* Al8Ga (space group I4/mmm, No. 139): PET-MAD-S 1.6 (machine-learned potential) G_H 25.48 GPa, Young's modulus E in the Hill approximation 68.91 GPa, elastic stiffness coefficient c11 115.1 GPa, elastic stiffness coefficient c12 54.47 GPa, elastic stiffness coefficient c13 64.25 GPa, elastic stiffness coefficient c33 103.6 GPa
* Cl6MoNa (space group R-3, No. 148), +3% uniaxial strain along [0001], other dimensions held: SCAN DOS within ~0.2 eV of E_F 0.593 states/eV per atom, electron spin polarization in an energy window around E_F 100 %, highest spin magnetic moment among all atomic sites 0.952 Bohr magnetons